First-principles data

* diamond-cubic germanium, substitutional Y atom, total magnetic moment 0 μB for q = +1 and 1 μB for q = 0: HSE06 (remark: it has rearranged away from the named sites; one charge is never the lowest (negative U); such values missed their lab check) emission linewidth at 0 K for electron capture by the +1 charge state 0.06 eV
* amorphous mixed oxide of indium, gallium and zinc in the atomic proportions 10:1:1, O atom (bonded to 4 In; to 3 In without the defect; 2.99 Å from the defect) at interstitial H (charge -1; as a hydroxyl; nearest metals In at 2.6 Å, In at 2.6 Å, In at 2.6 Å, In at 2.7 Å and In at 3.4 Å): LAK on r2SCAN geometries (remark: such values missed their lab check; a learned potential made the glass; it may ionize in a larger cell; metals trap two of the electrons, and in HSE06 such forms are almost never as stable as charge +1) ¹⁷O quadrupole coupling constant (C_Q) -2.88 MHz
* bare Cu(111), trimethylaluminium adsorbed on a full inhibitor layer of butanethiol (bound by BuSH → C4H9S* + ½ H2; 6.1 per nm²), 1.48 nm² cell, gas at 10 Pa: transition-state theory on r2SCAN+rVV10 (remark: not checked against measurements; with estimated vibrations) log10 of the equilibrium fractional coverage by the intact molecule at 250 °C, ignoring reactions -9.6
* an isolated pair of neutral Co and Pd atoms, lowest electronic state found, spin-unrestricted: scalar-relativistic r2SCAN 2M_S at R = 0.3 Å 1, 2M_S at R = 0.35 Å 1, 2M_S at R = 0.4 Å 1, 2M_S at R = 0.45 Å 1, 2M_S at R = 0.5 Å 1, 2M_S at R = 0.6 Å 3
* Al-doped α-PbO2-type TiO2 (2 Al_Ti + 1 V_O per 8 f.u.), relaxed to zero stress, lowest-energy configuration sampled: PBEsol (remark: the same calculation in r2SCAN+rVV10 missed its lab check; a lower form of the rutile cell exists; a lower form of the α-PbO2-type cell exists; these methods wrongly put other TiO2 phases below rutile; the α-PbO2-type cell's phonons weren't tested) total energy with respect to the rutile phase 17.4 meV per formula unit
* Ru(0001) slab with an adatom, reaction Ru* + CO(g) → Ru(CO)(g) at the added Ru atom (originally bonded to 3 Ru), lateral cell area of 1.57 nm²: r2SCAN+rVV10 (remark: not checked against measurements) overall reaction energy, normalised to the number of atoms removed 2.44 eV
* fluorinated monoclinic HfO2(001), with 7.6 bridging F per nm², etch step *HfF2 + *O + HF(g) + HF(g) → *HfF2-F + *O-H + HF(g) (HF splitting its H-F bond over HfF2 and O, with a second HF as the proton's relay), 1.06 nm² cell: r2SCAN+rVV10 (remark: not checked against measurements; no saddle was found; the barrier from the intact adsorbed state is unknown; the surface is metastable, as it has a lower form) transition-state energy relative to the initial state of the path 0.00 eV, overall energy barrier, desorption included (largest energy rise from any state to any later state) 0.62 eV
* Ni(PF3)3* on Al/Ni-terminated NiAl(110) precovered with 4.9 Al(CH3)/nm², simulation cell of 1.64 nm² in the surface plane: optB88-vdW//rev-vdW-DF2 (remark: the same calculation in rev-vdW-DF2 missed its lab check on clean surfaces) E_f (vs. Ni(s), HF(g), PH3(g), H2(g)) -7.31 eV, ΔE_ads relative to the clean surface (positive = weaker adsorption) -0.10 eV
* antipolar Pbca phase of ZrO2 with Gd substituted on 6.25% of the cation sites and 1.56% of the O sites vacant for charge compensation, epitaxially strained to the (111) plane of the polar phase at +3% biaxial strain, in its own lowest-energy orientation, single Zr30Gd2O63 SQS: LDA (remark: not checked against measurements) shortest lattice parameter of the pseudocubic cell 5.100 angstrom, intermediate pseudo-cubic cell parameter 5.107 angstrom, longest pseudocubic axis 5.266 angstrom
* one V atom on a freestanding ML h-BN membrane with a tetra-vacancy (N site and its three nearest-neighbour sites empty), as adsorbed: r2SCAN+rVV10 (remark: this method missed its lab check) vertical distance from the sheet midplane 0.00 angstrom
* the reaction MoOCl4* + B* → MoOCl3* + BCl* on Mo(110) precovered with 23.2 B per nm², 1.12 nm² cell: r2SCAN+rVV10//rev-vdW-DF2 (remark: the same calculation in rev-vdW-DF2 missed its lab check on clean surfaces' barriers; the barrier may be too high, as the path starts above the reactants' lowest state; the clean surface was searched harder than the layer; DFT didn't follow the whole path; it binds differently on the clean surface) TS energy shift, covered minus clean surface, gas-referenced 3.90 eV
* 2H-tungsten(IV) selenide, Sb substituting for W: r2SCAN+rVV10 number of unpaired electrons (q = 0) 1, number of unpaired electrons (q = -1) 0.0, number of unpaired electrons (q = -2) 1, m_loc(Sb), q = 0, PAW-sphere projection 0.01 μ_B, m_loc(Sb), q = -2, PAW-sphere projection 0.07 μ_B
* dissociation of gaseous BCl2(OH2) into BCl2 and H2O: PBE0-D3(BJ)//ωB97X-D3(BJ) (remark: not checked against measurements) energy required to break the bond at T = 0 K 0.37 eV
* [Ni(OH)(H2O)5]⁺(aq), S = 1 state in an octahedral environment: ωB97M-V/SMD//B3LYP-D4 with 12 explicit outer waters average net IAO charge on all outer waters combined 0.17 e
* Cu2O(100) with 5.6 bridging OH per nm² (a model of copper's native oxide), reaction O-H* + Hf(NMe2)4 → O-Hf(NMe2)3* + HNMe2 (Hf(NMe2)4 = tetrakis(dimethylamido)hafnium) at a full inhibitor layer of butylphosphonic acid (bound by BuPO3H2 + OH* → PC4H10O3* + H2O; 5.6 per nm²), less one molecule per cell,, 1.43 nm² cell, gas at 10 Pa: transition-state theory on HSE06-D3(BJ)//r2SCAN+rVV10 (remark: not checked against measurements; a surface atom is drawn up, over an unknown barrier; from a constrained structure, not a true saddle; the final products' energy is unknown; the reference layer relaxed to a lower form; with estimated vibrations) log10 of the net rate per site in s⁻¹ at 150 °C, ignoring competing reactions -86.9, log10 of the net rate per site in s⁻¹ at 250 °C, ignoring competing reactions -71.3, log10 of the net rate per site in s⁻¹ at 350 °C, ignoring competing reactions -60.7
* gaseous As(NCO)2, name: bis(isocyanato)arsenic: ωB97M-V//ωB97X-D3(BJ) (remark: not checked against measurements) adiabatic electron affinity EA_ad 1.92 eV
* PdSn3 [Cmce], r2SCAN-optimized geometry with lattice parameters b < c < a: LAK a-axis ρ₀λ figure of merit in the constant-mean-free-path approximation 18.6 ×10⁻¹⁶ Ω m², ρ₀λ product along b (constant mean free path approximation) 18.3 ×10⁻¹⁶ Ω m², (ρ₀λ)_c, constant mean free path 21.4 ×10⁻¹⁶ Ω m², product of bulk resistivity and electron mean free path ρ0λ (constant λ, conductivity averaged over directions) 19.3 ×10⁻¹⁶ Ω m²
* first intermediate in the aqueous cleavage of the B-N bond of B(OH)2-NHB(NH2)2 (a cluster model of boron nitride) by H3PO4, 3 further explicit waters, etchant at 1 mol/L, associative path; at this point: adduct: ωB97M-V/SMD//B3LYP-D4 bond order (Wiberg) of the B–N linkage to the departing fragment 0.78, IAO-derived charge of the boron center 0.84 e, partial charge on the leaving nitrogen from intrinsic atomic orbital analysis -0.85 e
* Ca3Ni4Ga4 [I-43m], r2SCAN structure: r2SCAN with spin–orbit coupling Sharvin conductance per unit area through the (001) plane 0.300 ×10¹⁵ S/m², Sharvin conductance per unit area through the (110) plane 0.322 ×10¹⁵ S/m², Sharvin conductance per unit area through the (111) plane 0.336 ×10¹⁵ S/m²
* gaseous SiMe2(OtBu), name: (tert-butoxo)dimethylsilicon: ωB97M-V//ωB97X-D3(BJ) rms radius of the orbital vacated by ionization without geometry relaxation 1.8 angstrom
* amorphous form of Ga2O3, O atom (bonded to 3 Ga; 3.39 Å from the defect) at interstitial H (charge +1; as a hydroxyl; nearest metals Ga at 2.4 Å, Ga at 2.5 Å, Ga at 2.6 Å, Ga at 2.7 Å and Ga at 3.2 Å): r2SCAN (remark: such values missed their lab check; a learned potential made the glass) ¹⁷O quadrupole coupling constant (C_Q) 4.51 MHz, asymmetry ηQ of the quadrupole coupling tensor 0.22
* isolated system of one neutral helium atom and one neutral sulfur atom, lowest electronic state found, classical scattering, repulsive part of the potential, vs. center-of-mass energy: scalar-relativistic MP2 (remark: not checked against measurements) momentum-transfer cross section at 100 eV 1.08 Å², momentum-transfer cross section at 300 eV 0.519 Å², momentum-transfer cross section at 1000 eV 0.166 Å², momentum-transfer cross section at 3000 eV 0.0478 Å²
* Ir(C5H7O2)3 adsorbed on O-modified Ir(111) (5.0 O adatoms per nm²), 1.61 nm² cell, acac: acetylacetonate: RPBE//rev-vdW-DF2 (remark: the same calculation in rev-vdW-DF2 missed its lab check on clean surfaces) ΔE_ads (negative for stable adsorption) 2.15 eV, ΔE_ads relative to the clean surface (positive = weaker adsorption) 0.62 eV
* polar orthorhombic (Pca21) ZrO2 with Ce on 12.5% of the cation sites, (001) film, equibiaxial strain +2%, one SQS realization, cell contents Zr28Ce4O64: HSE06 on r2SCAN+rVV10 geometries (remark: not checked against measurements) calculated band-gap energy (counting any defect levels) 3.74 eV
* lone nickel atom on a free-standing one-layer 1T-HfSe2 membrane with one missing Se atom in the top face: rev-vdW-DF2 on r2SCAN+rVV10 geometries (remark: the same calculation in r2SCAN+rVV10 missed its lab check) Eb at the lowest-energy site, relative to the free atom (positive = bound) 4.71 eV, penetration transition-state energy vs. free atom -3.51 eV, energy at the most stable site relative to an adatom on the pristine sheet -0.45 eV, transition-state energy for passing through the sheet, relative to an adatom on the pristine sheet 0.75 eV
* carbon (C) [Fd-3m], stretched along [211], otherwise unconstrained: r2SCAN elastic strain energy per atom under a tensile strain of 1% 2.0 meV atom⁻¹, elastic strain energy per atom under a tensile strain of 2.5% 12.3 meV atom⁻¹, elastic strain energy per atom under a tensile strain of 5% 47.2 meV atom⁻¹, elastic strain energy per atom under a tensile strain of 7.5% 100.5 meV atom⁻¹, elastic strain energy per atom under a tensile strain of 10% 168.3 meV atom⁻¹, elastic strain energy per atom under a tensile strain of 12.5% 245.8 meV atom⁻¹
* near-interface C_O with added F in a-SiO2/a-InGaZnO4 (model 2), z = 4.0 Å into amorphous InGaZnO4, with z = 0 at interface 1: HISS (remark: one site in one model; includes a wider rearrangement of the stack; an unsure charge correction; not checked against measurements) binding energy of F relative to a free F atom (positive if bound), charge state +3 before and after binding 7.27 eV, F binding energy with EF at the valence band edge of a-InGaZnO4 (free-atom reference, positive = bound) 2.20 eV, energy released on binding a free F atom, with the Fermi level at mid-gap of amorphous InGaZnO4 3.98 eV
* isolated system of one neutral carbon atom and one neutral nitrogen atom, lowest-lying state found, rV(r)/(Z_1Z_2) in atomic units: scalar-relativistic r2SCAN (remark: not checked against measurements) screening function χ at an internuclear separation of 0.6 Å 0.0671, screening function χ at an internuclear separation of 0.7 Å 0.0350, screening function χ at an internuclear separation of 0.8 Å 0.0131, screening function χ at an internuclear separation of 0.9 Å -0.000892, screening function χ at an internuclear separation of 1 Å -0.00924
* Heusler ScPd2In, r2SCAN-optimized geometry: r2SCAN with spin–orbit coupling + Boltzmann transport with a constant relaxation time (remark: the same calculation in r2SCAN missed its lab check on Hall coefficients for a constant mean free path; the lattice has imaginary phonons at 295 K in one or more functionals) ordinary Hall coefficient R0 in the weak-field limit at 295 K (negative for electron-like carriers) 0.280 ×10⁻¹⁰ m³/C
* α-cristobalite SiO2(101) with 4.9 Q³ silanols/nm², N atom (in C6H20HfN3O3Sn; bonded to 2 C and Sn; one of 2 alike) of the adsorbed product of the step Hf-O-H* + Sn(NMe2)4 → Hf-O-Sn(NMe2)3* + HNMe2 (earlier: HfCl4 binds at O-H and loses Cl as HCl, then H2O replaces the grafted group's Cl with OH, releasing HCl (three times)), surface coverage 0.61 nm⁻²: PBEsol ΔSCF on r2SCAN+rVV10 geometries (remark: its lab check passed, but had no case like this; the product may have lower forms) N 1s BE (vs. E_vac of the adsorbate-free surface, one-point calibration to experiment) 404.24 eV
* freestanding single-vacancy graphene (one C removed) with one Cl atom on it: r2SCAN+rVV10 (remark: barely checked against measurements) Eb (most stable site, vs. free atom, positive when bound) 2.92 eV, energy relative to ½ Cl2 (at its deepest site) -1.63 eV
* adsorbed CH3N(CH)NH2 on Ni(111): optB88-vdW//rev-vdW-DF2 (remark: the same calculation in rev-vdW-DF2 missed its lab check) ΔEf (vs. CH4(g), NH3(g), H2(g)) 2.82 eV